Calculated properties

r2SCAN+rVV10//rev-vdW-DF2 gives Rh(CH2CHCH2)(CO)2 adsorbed on Si-terminated MnP-type RhSi(011) (axes b < a < c) precovered with 12.6 H per nm² (1.58 nm² cell) (remark: the same calculation in rev-vdW-DF2 missed its lab check on clean surfaces; the layer rearranges into a higher form than its reference, and a lower one may exist) an Ead (negative = bound) of -1.84 eV and a change in E_ads with respect to the pristine surface (positive = less strongly bound) of 1.32 eV.

r2SCAN+rVV10 gives ZnEt2 adsorbed on bare 4H-SiC(11-20) (molecular adsorption, coverage 0.93 nm⁻²) (remark: this method missed its lab check; at best metastable, as a reacted form is lower in r2SCAN+rVV10) an energy of adsorption, negative when adsorption is favorable of -3.02 eV.

rev-vdW-DF2 predicts that AlH3(N(CH3)3) adsorbed on Ir(111) precovered with 3.1 acac per nm² (1.61 nm² cell, acac: acetylacetonate) (remark: this method missed its lab check on clean surfaces; a bond is so stretched that an adsorbate may be little more than its pieces; the layer rearranges into a higher form than its reference, and a lower one may exist; an adsorbed state may be short-lived; it may split as it lands; the layer has a lower arrangement that the search missed; the search may have missed a lower arrangement of the layer) has an Ead (negative = bound) of -3.52 eV.

rev-vdW-DF2 gives cyclo[C(CH₂)CHCHCHCH]* on Rh(100) (remark: this method missed its lab check) an Ead (negative = bound) of -4.06 eV and a reaction energy of formation from gaseous CH₄ and gaseous H₂ of 3.78 eV.

rev-vdW-DF2 gives TiCpCl3 adsorbed on Si-terminated C54-TiSi2(111) precovered with 5.1 I per nm² (surface cell area 1.36 nm²) (remark: this method missed its lab check on clean surfaces) an Ead (negative = bound) of -0.58 eV and a change in E_ads with respect to the pristine surface (positive = less strongly bound) of 0.01 eV.

r2SCAN+rVV10//rev-vdW-DF2 predicts that Al(C₂H₅)₂(CH₃O)/D0_23-ZrAl₃(110) (Al-terminated) (remark: the same calculation in rev-vdW-DF2 missed its lab check; some starts fell apart, so it may be short-lived) has an Ead (negative = bound) of -2.27 eV and an E_f (vs. Al(s), CH₄(g), H₂O(g), H₂(g)) of 1.42 eV.

rev-vdW-DF2 gives Si₂H₆ on Cl/Mo(321) at an Cl precoverage of 7.2 atoms/nm² (surface cell area 1.11 nm²) (remark: this method missed its lab check on clean surfaces; the layer rearranges into a higher form than its reference, and a lower one may exist; an adsorbed state may be short-lived; it may split as it lands) an Ead (negative = bound) of -0.98 eV and a change in E_ads with respect to the pristine surface (positive = less strongly bound) of 1.78 eV.

rev-vdW-DF2 predicts that Si3H8 adsorbed on Si-terminated NbSi2(10-12) precovered with 3.9 N(CH3)2 per nm² (1.53 nm² cell) (remark: this method missed its lab check on clean surfaces; an adsorbed state may be short-lived; it may split as it lands) has an Ead (negative = bound) of -0.43 eV.

rev-vdW-DF2 predicts that C₂H₂ adsorbed at the Si-terminated ZrSi₂(021) surface, indexed with c < a < b (remark: this method missed its lab check) has an Ead (negative = bound) of -2.54 eV and a reaction energy of formation from gaseous CH₄ and gaseous H₂ of 1.97 eV.

r2SCAN+rVV10 gives B2H6 adsorbed on a free monolayer of WSe2 (coverage 0.66 per nm², intact) (remark: not checked against measurements) an energy of adsorption, negative when adsorption is favorable of -0.22 eV.

rev-vdW-DF2//r2SCAN+rVV10 predicts that Ta(NMe2)5 adsorbed on fluorinated wurtzite ZnO(10-10), with 11.9 F per nm² (molecular adsorption, coverage 0.50 nm⁻²) (remark: not checked against measurements; the gap nearly closes, so it's sensitive to the cell and method; the surface is metastable, as it has a lower form; a bond of the surface opens) has an energy of adsorption, negative when adsorption is favorable of -1.91 eV.

vdW-DF2 gives (dimethylamino)trimethylsilane adsorbed on clean Ru(101̄0) (molecular adsorption, coverage 1.09 nm⁻²) (remark: the same calculation in r2SCAN+rVV10 missed its lab check; at best metastable, as a reacted form is lower in r2SCAN+rVV10) an energy of adsorption, negative when adsorption is favorable of -1.02 eV.

r2SCAN+rVV10//rev-vdW-DF2 predicts that WO₂F₂ on Si-terminated tetragonal WSi₂(112) with 4.8 preadsorbed O atoms per nm² (surface cell area 1.24 nm²) (remark: the same calculation in rev-vdW-DF2 missed its lab check on clean surfaces; the surface itself rearranges) has an Ead (negative = bound) of -3.86 eV and a change in E_ads with respect to the pristine surface (positive = less strongly bound) of -0.39 eV.

optB88-vdW//rev-vdW-DF2 predicts that CO adsorbed on the Si-terminated NiSi₂(111) surface precovered with 15.6 Si atoms/nm² (surface cell area 1.15 nm²) (remark: the same calculation in rev-vdW-DF2 missed its lab check on clean surfaces) has an Ead (negative = bound) of -0.14 eV.

r2SCAN+rVV10 predicts that aniline adsorbed on β-Si3N4(10-10) with 4.5 NH2 and 4.5 NH per nm² (coverage 0.76 per nm², intact) (remark: not checked against measurements) has an energy of adsorption, negative when adsorption is favorable of -0.84 eV.

RPBE//rev-vdW-DF2 gives Al(CH₃)₃ adsorbed on the CH₃-precovered (6.6 nm⁻²), Al/Co-terminated CoAl(110) surface (surface cell area 0.91 nm²) (remark: the same calculation in rev-vdW-DF2 missed its lab check on clean surfaces) an Ead (negative = bound) of 0.15 eV.

optB88-vdW//rev-vdW-DF2 gives chd adsorbed on Al/Ru-terminated RuAl(110) (chd: 1,3-cyclohexadiene) (remark: the same calculation in rev-vdW-DF2 missed its lab check) an Ead (negative = bound) of -2.00 eV and a reaction energy of formation from gaseous CH₄ and gaseous H₂ of 4.50 eV.

rev-vdW-DF2//r2SCAN+rVV10 gives CF₂ on the pristine SrO-terminated (001) surface of tetragonal SrTiO₃ (molecular adsorption, coverage 0.83 nm⁻²) (remark: not checked against measurements; partly dissociated, with a bond stretched by over 18%; the real surface's reconstruction is left out; at best metastable, as a reacted form is lower in r2SCAN+rVV10) an energy of adsorption, negative when adsorption is favorable of -2.87 eV.

r2SCAN+rVV10//rev-vdW-DF2 gives SiH₃Cl/Mo₃Si(110) (Si termination, N(CH₃)₂ precoverage 3.7 nm⁻²) (surface cell area 1.35 nm²) (remark: the same calculation in rev-vdW-DF2 missed its lab check on clean surfaces; an adsorbed state may be short-lived; the search may have missed a lower arrangement of the layer) an Ead (negative = bound) of -1.44 eV and a change in E_ads with respect to the pristine surface (positive = less strongly bound) of 0.25 eV.

RPBE//rev-vdW-DF2 gives TaCl₅* on TaSi₂(101̄2) (Si-terminated) with 7.9 Cl per nm² pre-adsorbed (surface cell area 1.53 nm²) (remark: the same calculation in rev-vdW-DF2 missed its lab check on clean surfaces; the surface itself rearranges; the layer rearranges into a lower form than its reference; may include a further rebuilding of the surface) an Ead (negative = bound) of 0.23 eV.

rev-vdW-DF2//r2SCAN+rVV10 gives MoOCl4 adsorbed on bare monoclinic HfO2(-111) (coverage 0.76 per nm², intact) (remark: not checked against measurements) an energy of adsorption, negative when adsorption is favorable of -2.63 eV.

RPBE-D3//r2SCAN+rVV10 predicts that NF₃ on clean GaAs(110) (molecular adsorption, coverage 0.74 nm⁻²) (remark: the same calculation in r2SCAN+rVV10 missed its lab check; at best metastable, as a reacted form is lower in r2SCAN+rVV10) has an energy of adsorption, negative when adsorption is favorable of -0.06 eV.

RPBE-D3//r2SCAN+rVV10 predicts that N adsorbed on Ge(111):H, one H per top Ge atom (areal density of adsorbates: 0.80 nm⁻²) (remark: not checked against measurements; at best metastable, as a reacted form is lower in r2SCAN+rVV10; a bond of the surface opens) has an energy of adsorption, negative when adsorption is favorable of -2.57 eV and an adsorption energy relative to ½ N₂ of 2.49 eV.

optB88-vdW//rev-vdW-DF2 gives atomic I adsorbed on Al-terminated θ-CuAl2(001) precovered with 15.7 Al per nm² (surface cell area 1.46 nm²) (remark: the same calculation in rev-vdW-DF2 missed its lab check on clean surfaces) an Ead (negative = bound) of -2.83 eV and a change in E_ads with respect to the pristine surface (positive = less strongly bound) of 0.00 eV.

RPBE//rev-vdW-DF2 predicts that CH3 adsorbed on Al/Rh-terminated RhAl(110) precovered with 5.9 Al(CH3) per nm² (1.01 nm² cell) (remark: the same calculation in rev-vdW-DF2 missed its lab check on clean surfaces; the layer rearranges into a higher form than its reference, and a lower one may exist) has an Ead (negative = bound) of -0.41 eV and a change in E_ads with respect to the pristine surface (positive = less strongly bound) of 0.94 eV.

RPBE-D3//r2SCAN+rVV10 predicts that W(CO)6 adsorbed on fluorinated anatase TiO2(101), with 5.2 terminal F and 5.2 bridging F per nm² (coverage 0.86 per nm², intact) (remark: not checked against measurements; the gap nearly closes, so it's sensitive to the cell and method) has an energy of adsorption, negative when adsorption is favorable of -0.45 eV.

rev-vdW-DF2//r2SCAN+rVV10 predicts that N₂O on (2×1) Si₀.₅Ge₀.₅(100) with the dimer dangling bonds saturated by chlorine, one Cl per dimer atom (molecular adsorption, coverage 0.82 nm⁻²) (remark: not checked against measurements; one random arrangement of the alloy; at best metastable, as a reacted form is lower in r2SCAN+rVV10) has an energy of adsorption, negative when adsorption is favorable of -0.13 eV.

RPBE-D3//r2SCAN+rVV10 predicts that MeOH adsorbed on α-cristobalite SiO2(101) with 4.9 NH2 per nm² (molecular adsorption, coverage 0.61 nm⁻²) (remark: not checked against measurements; the surface is metastable, as it has a lower form) has an energy of adsorption, negative when adsorption is favorable of -0.55 eV.

optB88-vdW//rev-vdW-DF2 gives CH₃CHNCH₃* on NiSi(010) (Ni/Si termination, cell with b < a < c) (remark: the same calculation in rev-vdW-DF2 missed its lab check) an Ead (negative = bound) of -2.23 eV and a formation energy E_f with respect to gaseous CH₄, NH₃ and H₂ of 1.18 eV.

RPBE//rev-vdW-DF2 predicts that RuCl₂(CO)₃ adsorbed on CsCl-type RuSi(110), Ru/Si termination, Si precoverage 14.4 nm⁻² (surface cell area 0.97 nm²) (remark: the same calculation in rev-vdW-DF2 missed its lab check on clean surfaces; the surface itself rearranges) has an Ead (negative = bound) of -1.03 eV and a change in E_ads with respect to the pristine surface (positive = less strongly bound) of 0.15 eV.

r2SCAN+rVV10//rev-vdW-DF2 gives Ni(Me-amd)2 adsorbed on Al/Ni-terminated NiAl(110) precovered with 1.8 CH3CH(CH2)CH3 per nm² (1.64 nm² cell, Me-amd: N,N'-dimethylacetamidinate) (remark: the same calculation in rev-vdW-DF2 missed its lab check on clean surfaces) an Ead (negative = bound) of -3.15 eV and a change in E_ads with respect to the pristine surface (positive = less strongly bound) of 0.31 eV.

rev-vdW-DF2//r2SCAN+rVV10 predicts that SiH3(NMe2) adsorbed on bare monoclinic WO3(001) (coverage 0.92 per nm², intact) (remark: not checked against measurements; at best metastable, as a reacted form is lower in r2SCAN+rVV10) has an energy of adsorption, negative when adsorption is favorable of -0.66 eV.